HSE06 run on ordered Sr0.375Ca0.625 in Cmmm, Na at the Ca position (Na_Ca) (site 2 of 3), site fraction 1/20 finished: near-Fermi-level density of states (DOS, window half-width ≈ 0.4 eV) = 0.933 states/eV per atom
PBEsol run on AgMg3Rh in Cmcm, neutral interstitial C atom (C_i), supercell of 30 atoms finished: near-Fermi-level density of states (DOS, window half-width ≈ 0.4 eV) = 0.395 states/eV per atom
r2SCAN run on B4InSb5(100) surface in Imm2, t_film = 7.5 Å finished: surface energy σ = 0.8 J m⁻²
PBEsol run on YbNi4Au in F-43m (remark: doubtful) finished: near-Fermi-level density of states (DOS, window half-width ≈ 0.4 eV) = 3.013 states/eV per atom
r2SCAN run on AgGaMgPt in F-43m, Cd at the Mg position (Cd_Mg), site fraction 1/8 finished: ΔE_sub = 1.0 eV
PBEsol run on theta-NTa in P-6m2, Ni at the Ta position (Ni_Ta), site fraction 1/18 finished: ΔE_sub = 3.5 eV
PET-MAD-S 1.6 (machine-learned potential) run on La8As4Sb3P in I4/mmm finished: heat of formation = -1.7 eV/atom
HSE12 run on LaRhAgGa2 in Cmme finished: near-Fermi-level density of states (DOS, window half-width ≈ 0.4 eV) = 0.399 states/eV per atom
PBEsol run on Ni6ZnSn in P-6m2 finished: near-Fermi-level density of states (DOS, window half-width ≈ 0.4 eV) = 1.134 states/eV per atom, spin polarization near the Fermi level = -18.06 %, maximum site-projected spin moment = 0.179 μ_B
HSE06 run on Cu2HgGeS3Se in Cm finished: calculated E_g = 1.0 eV
HSE06 run on AgCr4MnSe8 in I-4m2, S at the Se position (S_Se) (next to 3 Cr and 1 Mn), site fraction 1/16 (remark: doubtful: it includes the strain energy of another functional's geometry) finished: ΔE_sub = -0.2 eV
PBEsol run on Al5CuRh4 in P4/mmm finished: near-Fermi-level density of states (DOS, window half-width ≈ 0.4 eV) = 0.264 states/eV per atom
rVV10 run on B2O9S2 in C2 finished: mean atomic volume = 11 Å³/atom
SevenNet-0 (machine-learned potential) run on antifluorite Li2S in Fm-3m, (110) surface, 22.1 Å film finished: surface energy σ = 0.4 J m⁻²
HSE06 run on layered LiMoO2(10-10) surface in R-3m, t_film = 6.4 Å finished: work function φ = 4.0 eV
HISS+SOC run on BaCaSi in Pnma, (100) surface, 4.2 Å film finished: calculated E_g = 0.6 eV
B3LYP run on CuO14S2Te2Y2 in P-1 finished: magnetization M = 0.0 μB/atom
PBEsol+D3 run on Cs3Li4O8RbSi2 in P1 (remark: doubtful: it includes the strain energy of another functional's geometry) finished: formation energy referenced to the P-1 phases of Rb2Li2SiO4 and Cs2Li2SiO4 = -4.074 meV atom⁻¹
BEEF-vdW run on SrZrPdTe3 in P21/m, (010) surface, 8.2 Å film finished: calculated E_g = 0.6 eV
PBEsol run on hexagonal GeO2(10-11) surface, t_film = 10.3 Å finished: valence band maximum below the vacuum level = 7.6 eV
r2SCAN run on In7P4Sb3 in P1, neutral In-on-P antisite (site 3 of 4), 28-atom cell, from the pure elements finished: ΔE_f = 2.0 eV
r2SCAN run on FeRuScZr(110) surface in F-43m, t_film = 11.1 Å finished: magnetization M = 0.4 μB/atom
r2SCAN+D4 run on ordered Mg0.625Zn0.375O in P2/m, neutral Mg-site vacancy (V_Mg) (site 2 of 3), supercell of 32 atoms finished: cell spin magnetic moment = 2 μ_B, maximum site-projected spin moment = 0.243 μ_B
PET-OMAD-S (machine-learned potential) run on Mg4Pt2Y in P42/mnm finished: VRH shear modulus G = 23.95 GPa, Hill-averaged Young's modulus = 64.35 GPa, elastic stiffness c11 = 94.83 GPa, elastic stiffness c12 = 54.59 GPa, elastic stiffness c13 = 53.95 GPa, elastic stiffness c33 = 102.8 GPa
HSE06 run on C6Hf4TaV in P1, neutral Hf-site vacancy (v_Hf) (site 4 of 4), supercell of 36 atoms finished: near-Fermi-level density of states (DOS, window half-width ≈ 0.4 eV) = 0.173 states/eV per atom
sX-LDA run on Bi2CaO4 in R-3m, two-dimensional structure, 2 monolayers finished: calculated direct band gap = 3.402 eV
PBEsol run on V3C in Cmcm, O substituting for C, 1 in 6 finished: near-Fermi-level density of states (DOS, window half-width ≈ 0.4 eV) = 0.600 states/eV per atom
HSE06 run on BC2Fe3Sc6Zn3 in C2/m finished: near-Fermi-level density of states (DOS, window half-width ≈ 0.4 eV) = 0.265 states/eV per atom
r2SCAN+SOC run on Hf2ScZn9(100) surface in C2/m, t_film = 8.4 Å finished: work function φ = 4.1 eV
r2SCAN-L run on akimotoite (MgSiO3) in R-3, Ir substituting for Si, 1 in 14 finished: cell spin magnetic moment = 0.999 μ_B, maximum site-projected spin moment = 0.616 μ_B
PBEsol run on CoIr2Mn3Si6 in C2/m finished: bulk modulus = 257 GPa
r2SCAN+rVV10 run on Ca2CoNPt in P4/mmm, neutral antisite Co on the Pt sublattice (Co_Pt), supercell of 30 atoms (remark: doubtful: the cells may be in different spin or electronic states, so their differences needn't come from the stated change) finished: near-Fermi-level density of states (DOS, window half-width ≈ 0.4 eV) = 0.359 states/eV per atom